DFT results

Ru(0001), with a full layer of H in fcc hollows, F atom (in CHF3, which has no bond to the surface; bonded to C; one of 3 alike) of reacted CF3 (turned into CHF3 (with H from the slab, with no bond to the surface)), coverage 0.99 per nm²
functional: PBEsol ΔSCF on r2SCAN+rVV10 geometries
remark: its lab check passed, but had no case like this; other products may be lower
fluorine 1s electron binding energy below the Fermi level after calibration against a single experimental peak: 687.52 eV

clean (110)-oriented RuAl surface, F atom (bonded to Al of the surface) of reacted SF4 (split into FS (on Ru), F (on Al) and 2 × F (on Al and Ru)), coverage 1.00 per nm²
functional: RPBE ΔSCF on r2SCAN+rVV10 geometries
remark: its lab check passed, but had no case like this; other products may be lower
fluorine 1s electron binding energy below the Fermi level after calibration against a single experimental peak: 683.97 eV